Calculated properties

harmonic transition-state theory on optB88-vdW//rev-vdW-DF2 run on reaction Al(N(CH3)2)3I* → Al(N(CH3)2)2I* + N(CH3)2* on Al-terminated γ-TiAl(110) (remark: the same calculation in rev-vdW-DF2 missed its lab check on barriers) finished: log10 of the forward rate constant in s⁻¹ at 200 °C = 7.1, log10 of the forward rate constant in s⁻¹ at 300 °C = 8.1, log10 of the forward rate constant in s⁻¹ at 400 °C = 8.9, lg(k_rev/s⁻¹) at 300 °C, site-normalised, unit coverages = 2.4
optB88-vdW//rev-vdW-DF2 run on surface reaction Al(C2H5)3(ads) + RuCl2(CO)3(ads) → Al(C2H5)3Cl(ads) + RuCl(CO)3(ads) on Al-terminated RuAl(100) (remark: this method puts whole depositions too far uphill; a pose with a barely broken bond is lower) finished: ΔE of reaction with adsorbates at infinite separation = -0.44 eV
r²SCAN on r²SCAN+rVV10 geometries run on bare NiSi(010), in the setting Pnma, whose b is the shortest axis, C atom (in CH3; bonded to 3 H, and to Si of the surface) of reacted AlMeCl2 (split into AlCl2 (on Ni and Si) and CH3 (on Si)), coverage 0.89 per nm² (remark: the thin slab distorts; the surface is metastable, as it has a lower form; other products may be lower) finished: net Bader charge of the carbon atom in the ground state = -0.75 e, q_Bader(C) with the core hole (hole charge included) = -1.38 e, adsorbate's uptake of Bader electrons in response to core ionisation (overstates the charge transfer) = 0.44
ωB97M-V//PBE0-D3(BJ) run on the gas-phase reaction BCl2(NHEt) → BCl2(NH2) + C2H4 (remark: not checked against measurements) finished: one-step activation enthalpy at 298 K = 343.3 kJ mol⁻¹, single-step Gibbs free energy barrier at 298 K and 1 bar = 342 kJ mol⁻¹, single-step Gibbs free energy barrier at 500 K and 1 bar = 341 kJ mol⁻¹, single-step Gibbs free energy barrier at 700 K and 1 bar = 340 kJ mol⁻¹
B2GP-PLYP-D3(BJ)//ωB97X-D3(BJ) run on gaseous CFCl2, name: dichlorofluoromethyl radical (remark: not checked against measurements) finished: vertical IE = 9.20 eV, vertical first electron affinity = 0.59 eV, anion vertical electron detachment energy (VEDE) = 3.27 eV
r²SCAN with semicore states run on a-In–Ga–Zn–O with cation ratio In:Ga:Zn = 2:1:1, O atom (bonded to 2 In and 1 Ga at 1.85 to 2.24 Å), quenched, defect-free, sample ID 6 (remark: such values missed their lab check; a learned potential made the glass) finished: nuclear quadrupole coupling constant C_Q of ¹⁷O = 3.80 MHz
r²SCAN ΔSCF on r²SCAN+rVV10 geometries run on α-cristobalite SiO2(101) with 4.9 single silanols per nm², surface O atom (bonded to H and Si, and to Mo of the adsorbate; donating an H bond to O; 0.1 Å below the adsorbate-free surface's top heavy atom) beside the adsorbed product of the step O-MoCl4* + MeOH → O-MoCl3(OMe)* + HCl (earlier: MoCl5 binds at O-H and loses Cl as HCl), coverage 0.61 per nm² (remark: its lab check passed, but had no case like this; the product may have lower forms) finished: O 1s core ionization energy (relative to the vacuum level of the surface with no adsorbate, calibrated using one experimental peak) = 539.03 eV, ΔBE(O 1s) vs. the substrate peak = 1.06 eV, O 1s CLS in the initial-state approximation, relative to the substrate peak = 1.16 eV, O 1s XPS shift due to final-state effects, measured from the substrate's own peak = -0.10 eV
PBEsol ΔSCF on r²SCAN+rVV10 geometries run on clean (110)-oriented NiAl surface, surface Al atom (bonded to 6 Ni and 2 Al, and to Cl of the adsorbate; 0.2 Å above the adsorbate-free surface's top heavy atom; one of 4 alike) beside intact adsorbed MoCl5, coverage = 1.08/nm2 (remark: its lab check passed, but had no case like this; may be in another magnetic state; its calibration, in a metal, may not carry over) finished: Al 2p3/2 core-level binding energy (CLBE, Fermi-level reference, aligned to one measured peak) = 72.43 eV
rev-vdW-DF2//r²SCAN+rVV10 run on CH2F2 adsorbed on β-Si3N4(0001) with 6.0 NH2 and 6.0 NH per nm², coverage 0.67 per nm², intact (remark: not checked against measurements) finished: E_ads (negative for stable adsorption) = -0.30 eV
LDA run on rutile-phase TiO2, (111)-oriented film under -0.5% epitaxial strain, C2/m symmetry, axes of the ideal rutile cell, a ≤ b (remark: not checked against measurements) finished: lattice parameter a = 4.535 Å, b-axis lattice constant = 4.535 Å, lattice parameter c = 2.921 Å, formula unit volume Vfu = 30.04 Å3, largest cell-angle deviation Δθ_max from 90° = 0.3 degrees
r²SCAN+rVV10 run on perovskite-phase CaTiO3, (111) film at +2% biaxial strain, space group Pc, pseudocubic axes a ≤ b ≤ c (remark: not checked against measurements; the cell is polar, so this may be a frozen ferroelectric's response) finished: polarization estimated from nominal ionic charges = 13.5 μC cm⁻²
rev-vdW-DF2 run on Br in place of one Ni atom 4.0 Å below the ferromagnetic Ni(111) surface finished: height of Br relative to the top atomic plane of the clean surface = -3.96 Å, Br offset from the lattice site = 0.05 Å, closest bromine–nickel contact distance = 2.52 Å, Br Bader charge = -0.26 e, change in the slab's magnetic moment = -1.5 μB, maximum relaxation distance of any host atom = 0.16 Å
DD-PBE0 on HSE06 geometries run on wurtzite GaN (P63mc), Sn on Ga's site next to a vacancy of Ga, charge -1, spin 1/2, about C1 symmetry, nucleus: Ga with 4 N at 1.92 to 1.96 Å, 1.92 Å from the atom with the most spin, the higher in isotropic coupling's size of 2 such (remark: the isotropic part lacks core polarization) finished: ⁶⁹Ga isotropic hyperfine coupling = -101 MHz, Ga-69 dipolar hyperfine constant A_dip (A∥ = A_iso + 2A_dip) = 1.10 MHz
transition-state theory on r²SCAN+rVV10 run on bare W(110), reaction Mo(NMe2)4 → Mo(NMe2)3* + NMe2* (Mo(NMe2)4 = tetrakis(dimethylamido)molybdenum) at a full inhibitor layer of butanethiol (bound by BuSH → C4H9* + S* + ½ H2; 2.7 per nm²), 1.48 nm² cell, gas at 10 Pa (remark: not checked against measurements; an unconfirmed saddle; the inhibitors move aside, over an unknown barrier; the product can fall back, so it assumes a further step that takes 1 s; with estimated vibrations) finished: log10 of the net rate per site in s⁻¹ at 150 °C, ignoring competing reactions = -16.2, log10 of the net rate per site in s⁻¹ at 250 °C, ignoring competing reactions = -14.4, log10 of the net rate per site in s⁻¹ at 350 °C, ignoring competing reactions = -13.9
a collision-limit estimate on ωB97M(2)//PBE0-D3(BJ) run on the gas-phase reaction BCl3(SMe2) → BCl3 + Me2S (remark: not checked against measurements; at the collision or kT/h limit) finished: upper-bound log10 k(p→∞) at 400 °C, with k in s⁻¹ = 13.1
PBE0-D3(BJ)/SMD//B3LYP-D4 run on the aqueous cleavage of the Si-O bond of Si(OH)3-OB(OH)2 (a cluster model of borosilicate glass) by HF2⁻, 3 further explicit waters, etchant at 1 mol/L, associative path (remark: this method missed its lab check) finished: ΔG of the product complex vs. separated reactants (25 °C) = -13.4 kJ mol⁻¹